DFT (r2SCAN) predicts that La5Au3 [P63/mcm] has a Fermi-level DOS including spin-orbit effects of 0.96 per eV per atom.